Computed values

LaFeGeO$_5$ (C2/c) by HSE06 → computed minimum direct energy gap 3.47 eV, computed band gap with SOC 3.47 eV
HfIrSiTe$_6$ (R$\bar{3}$m) by r²SCAN+rVV10 → magnetic moment 0.00 μ_B/atom
InW$_2$N$_5$ (P$\bar{3}$) by r2SCAN → magnetic moment 0.00 μ_B/atom
Cr$_3$ReO$_8$ (01$\bar{1}$1) (P$\bar{3}$m1) by r2SCAN → γ$_{surf}$ 0.97 J m-2
WSb$_2$Se$_5$ (P3) by r²SCAN+rVV10 → mass density 6.75 g/cm^3, decomposition energy ΔE$_d$ (compound minus competing phases) 41 meV per atom, cohesive energy 3.81 eV atom⁻¹
Cu$_5$Si$_2$S (I4/mmm) by r2SCAN → volume 13.7 Å3/atom
MnO (Pca21) by r²SCAN+U → computed minimum direct energy gap 1.15 eV
Fe$_{32}$AsSe$_8$S$_{23}$ (001) (Cmm2) by r2SCAN → γ$_{surf}$ 0.05 J m-2